Computed values

- Ti2Ir (space group I4/mmm, #139): r2SCAN net moment 0.00 μB/atom
- CaMnZnP2 (space group P3m1, #156): r2SCAN energy of formation -0.91 eV/atom
- Ge2SbTe2I3 (space group R3m, #160): r2SCAN+rVV10 density 5.59 g/cm³, energy above competing phases 23 meV/atom, cohesive energy 2.74 eV/atom
- NaBaSi2O6 (space group P4/mmm): r2SCAN volume 10.3 Å³/atom
- RbBH4 (space group F-43m): r2SCAN density 1.72 g/cm³, energy above competing phases 19 meV/atom, cohesive energy 3.15 eV/atom; vs measured: RbBH4 (cubic, Fm-3m): density = 1.92 g/cm³
- Ca2TaNbN4 (space group R-3m, #166): r2SCAN+rVV10 density 7.11 g/cm³, energy above competing phases 11 meV/atom, cohesive energy 6.32 eV/atom, states at Fermi level 0.36 per eV per atom
- GeAsTe (space group P3m1, #156): r2SCAN, for the best-conducting or the mean polarisation (remark: above a zero of ε1 at 6.09 eV that is too damped to count) energy of the lowest plasmon for the best-conducting or the mean polarisation 17.74 eV
- Ce2ON2 (space group P-3m1, #164): r2SCAN density 7.36 g/cm³, energy above competing phases 8 meV/atom, cohesive energy 6.30 eV/atom
- MgBe2P2 (space group P-3m1): r2SCAN density 2.43 g/cm³, energy above competing phases -81 meV/atom, cohesive energy 3.79 eV/atom
- Ba2NbO2F4 (space group I4/mmm): r2SCAN+rVV10 (remark: the magnetic order is undecided) net moment 0.11 μB/atom
- La2Sn2O7 (space group Fd-3m): r2SCAN electronic permittivity 4.19, lowest optical vibration at Γ 68 cm⁻¹, highest vibration at Γ, with the longitudinal shift 686 cm⁻¹, mean frequency of the polar vibrations 186 cm⁻¹
- V2OsSi (space group Ama2, #40): r2SCAN volume 12.9 Å³/atom